Simulation summary

Ca₅Rh (space group Pnma, #62) was studied in r²SCAN, where its average atomic basin volume of calcium from Bader analysis equals 28.1 Å³ and its average atomic basin volume of rhodium from Bader analysis equals 65.7 Å³.
Ti2Cu3 (space group I4/mmm) was studied in r²SCAN, where its average atomic basin volume of titanium from Bader analysis equals 10.8 Å³ and its average atomic basin volume of copper from Bader analysis equals 15.6 Å³.
Within r²SCAN, InMgZn (space group P6₃/mmc, #194) is found to have an average atomic basin volume of magnesium from Bader analysis of 7.3 Å³, an average atomic basin volume of zinc from Bader analysis of 22.2 Å³ and an average atomic basin volume of indium from Bader analysis of 30.8 Å³.
FeGe₂Ni₉ (space group P4/mmm, #123) was studied in r²SCAN, where its average atomic basin volume of iron from Bader analysis equals 10.0 Å³, its average atomic basin volume of nickel from Bader analysis equals 10.8 Å³ and its average atomic basin volume of germanium from Bader analysis equals 12.4 Å³.
Within r2SCAN+U+rVV10, Cl₆MgMnTl (space group P3̄, #147) is found to have an average atomic basin volume of thallium from Bader analysis of 25.8 Å³, an average atomic basin volume of magnesium from Bader analysis of 5.5 Å³, an average atomic basin volume of manganese from Bader analysis of 11.2 Å³ and an average atomic basin volume of chlorine from Bader analysis of 30.2 Å³.
CuOSbY (space group P4/nmm, #129) was studied in r²SCAN, where its average atomic basin volume of yttrium from Bader analysis equals 14.1 Å³, its average atomic basin volume of copper from Bader analysis equals 14.5 Å³, its average atomic basin volume of antimony from Bader analysis equals 32.8 Å³ and its average atomic basin volume of oxygen from Bader analysis equals 13.2 Å³.
Within r²SCAN, Mn₂NbTi₆ (space group C2/m, #12) is found to have an average atomic basin volume of titanium from Bader analysis of 13.7 Å³, an average atomic basin volume of niobium from Bader analysis of 19.1 Å³ and an average atomic basin volume of manganese from Bader analysis of 19.0 Å³.
Within r²SCAN, Ni₅Pd₇ (space group C2/m, #12) is found to have an average atomic basin volume of nickel from Bader analysis of 11.1 Å³ and an average atomic basin volume of palladium from Bader analysis of 15.1 Å³.
CuPd₄Sn (space group C2/m, #12) was studied in r²SCAN, where its average atomic basin volume of palladium from Bader analysis equals 16.1 Å³, its average atomic basin volume of copper from Bader analysis equals 11.7 Å³ and its average atomic basin volume of tin from Bader analysis equals 15.0 Å³.
Within r²SCAN, Ag₂NbO₆P (space group C2/m, #12) is found to have an average atomic basin volume of silver from Bader analysis of 19.2 Å³, an average atomic basin volume of niobium from Bader analysis of 9.4 Å³, an average atomic basin volume of phosphorus from Bader analysis of 2.8 Å³ and an average atomic basin volume of oxygen from Bader analysis of 13.8 Å³.
Within r²SCAN, LuRu2Si2 (space group I4/mmm) is found to have an average atomic basin volume of lutetium from Bader analysis of 14.3 Å³, an average atomic basin volume of ruthenium from Bader analysis of 19.5 Å³ and an average atomic basin volume of silicon from Bader analysis of 13.6 Å³.
Within r²SCAN, AlMgY₄Zn₂ (space group R3̄m, #166) is found to have an average atomic basin volume of yttrium from Bader analysis of 18.9 Å³, an average atomic basin volume of magnesium from Bader analysis of 19.2 Å³, an average atomic basin volume of zinc from Bader analysis of 32.1 Å³ and an average atomic basin volume of aluminum from Bader analysis of 33.7 Å³.
Within r²SCAN, Ba₃O₉PaPb₂ (space group P3̄m1, #164) is found to have an average atomic basin volume of barium from Bader analysis of 24.9 Å³, an average atomic basin volume of lead from Bader analysis of 14.4 Å³, an average atomic basin volume of protactinium from Bader analysis of 15.1 Å³ and an average atomic basin volume of oxygen from Bader analysis of 15.0 Å³.
Within r2SCAN+rVV10, Hg₃Te₄Tl₂ (space group C2/c, #15) is found to have an average atomic basin volume of thallium from Bader analysis of 31.1 Å³, an average atomic basin volume of mercury from Bader analysis of 27.1 Å³ and an average atomic basin volume of tellurium from Bader analysis of 36.6 Å³.
Ag₂Au₄Sr (space group I4/mmm, #139) was studied in r²SCAN, where its average atomic basin volume of strontium from Bader analysis equals 17.4 Å³, its average atomic basin volume of silver from Bader analysis equals 17.2 Å³ and its average atomic basin volume of gold from Bader analysis equals 22.6 Å³.
Au₄Cu₅ (space group P1̄, #2) was studied in r²SCAN, where its average atomic basin volume of copper from Bader analysis equals 11.5 Å³ and its average atomic basin volume of gold from Bader analysis equals 17.9 Å³.